1. BeZn3S4 in P-43m: DFT-LDA conduction-band effective mass 0.25 m_e
2. K5AgO2Se in P4/mmm, +2% axial strain in the [001] direction: HISS conduction-band effective mass 0.63 m_e
3. CdHg2Zn2S5 in C222_1: r²SCAN conduction-band effective mass 0.12 m_e
4. SnHg4SeTe4 in Imm2: r²SCAN conduction-band effective mass 0.28 m_e
5. thortveitite-type In2Si2O7, -3% (010) biaxial strain: HSE conduction-band effective mass 0.38 m_e
6. AlGaSSe2 in P4_3: GGA-PBEsol conduction-band effective mass 0.26 m_e
7. CsHg2TlTe4 in I222: TM conduction-band effective mass 0.29 m_e
8. GeTiO3 in P4mm: HSEsol conduction-band effective mass 0.40 m_e
9. Mg2ZrPbO6 in R3, +3% biaxial strain in the (0001) plane: SCAN conduction-band effective mass 0.55 m_e
10. SrNiSO6 in P312: MS1 conduction-band effective mass 2.83 m_e
11. Ge3C4 in C2/m: r²SCAN conduction-band effective mass 0.36 m_e
12. ordered PbSe0.5Te0.5, 2D form: GGA-PBEsol (remark: doubtful) conduction-band effective mass 0.18 m_e
13. Ge2H4O2SSe in Pc, at 3 GPa: GAM conduction-band effective mass 0.68 m_e
14. Mo3S4Se2 in Cm, 2 GPa: GFN1-xTB (tight binding) (remark: doubtful: it relaxed to a cell whose proportions differ from the given one's by over 8%) conduction-band effective mass 0.94 m_e
15. C13H11Br2N2Sb in Cm, +1% (001) biaxial strain: GGA-PBEsol (remark: doubtful: the cell may not be fully relaxed) conduction-band effective mass 3.49 m_e
16. CO2-III in Cmce, -2.4% axial strain in the [100] direction: GLLB-SC conduction-band effective mass 0.75 m_e
17. Zn2MoO4 in C2/c: r²SCAN (remark: doubtful) conduction-band effective mass 0.55 m_e
18. RbLiWO4 in P6_3: r²SCAN conduction-band effective mass 0.63 m_e
19. SiO2 in Cc, +1.5% shear strain between [010] and [001]: HSE conduction-band effective mass 0.57 m_e [expt.: SiO2 (amorphous): electron mass 0.5 m_e (film, tunnelling effective mass, thermally grown thin oxide, Fowler-Nordheim tunnelling)]
20. C4H20Cl6Ir2O6 in P-1, +3% axial strain in the [100] direction: r2SCAN+rVV10+SOC (remark: doubtful) conduction-band effective mass 4.23 m_e
21. Ag7Zr6F31 in R-3, +1% uniaxial strain along [11-20], other dimensions held: r²SCAN conduction-band effective mass 0.74 m_e
22. Cs2Ag2HfS4 in C222, with the lattice vectors of Cs2Na2HfS4: HSE conduction-band effective mass 0.38 m_e
23. GaBN2 in P3m1: rMS-RPBEl conduction-band effective mass 0.34 m_e
24. gamma-TeO2, sheared by +6.75% between the [010] and [100] axes: optB88-vdW conduction-band effective mass 0.71 m_e
25. brookite TiO2 in Pbca: r²SCAN conduction-band effective mass 1.36 m_e [expt.: TiO2 (anatase, I41/amd): electron mass 1 m_e (single crystal)]
26. MgCl2, sheet, -0.5% biaxial strain in its plane: GGA-PBEsol conduction-band effective mass 0.40 m_e
27. C10H8N6 in P2_1/c: r2SCAN+D3(BJ) conduction-band effective mass 3.20 m_e
28. wurtzite AlN in P63mc, +2.25% shear strain between [11-20] and [1-100]: HLE17 conduction-band effective mass 0.33 m_e
29. Li2AlH5 in P4/mmm: GGA-PBEsol conduction-band effective mass 0.66 m_e
30. In2S3 in R-3c: HSE conduction-band effective mass 0.11 m_e
31. 2H-CuAlO2, +1.5% (10-10) biaxial strain: r2SCAN+D4 conduction-band effective mass 0.68 m_e
32. Rb2KI3Br6 in C2/m: PBEsol+D3(BJ) conduction-band effective mass 0.73 m_e